compound	symmetry	theory	result
SrLa2Ag2	P4/mbm, #127	r2SCAN	optical absorption per unit volume of a small spherical particle in water between 400 and 700 nm 32 μm²/μm³; optical absorption per unit volume of a small spherical particle in water between 700 and 1350 nm 6.4 μm²/μm³
Y3Pd13B2	P6/mmm, #191	r2SCAN	closest Pd–B contact distance 2.15 Å; minimum Pd–Pd interatomic distance 2.67 Å; closest Y–Pd contact distance 3.06 Å
Ca2NiCu	R3m, #160	r²SCAN+rVV10	absorptive part of the interband relative permittivity at 3 eV 5.7; absorptive part of the interband relative permittivity at 5 eV 2.4
TiP2O6F2	P-3m1	HSE06	calculated band-gap energy 4.1 eV
Ba2MgUSe5	Cmc21	r²SCAN+rVV10	mean Bader effective charge Q_B of Ba 1.46 e; mean Bader effective charge Q_B of Mg 1.64 e; mean Bader effective charge Q_B of U 1.96 e; mean Bader effective charge Q_B of Se -1.30 e
nickel(II) nitrate	R-3, #148	r²SCAN+U	magnetisation μ_0M 0.24 T
CeScBr5	P2_1/m, #11	r²SCAN+rVV10	closest Sc–Br contact distance 2.77 Å; closest Ce–Br contact distance 3.00 Å
Ti4TaRh5	P4/mmm, #123	r2SCAN	plasma energy ħω_p 4.01 eV; rms electron group velocity at E_F 3.66 ×10⁵ m/s; product of electrical resistivity ρ and carrier mean free path λ 13.3 ×10⁻¹⁶ Ω m²; lowest plasma frequency ω_p 2.93 eV; largest principal plasma frequency 4.46 eV; best-axis ρλ 11.1 ×10⁻¹⁶ Ω m²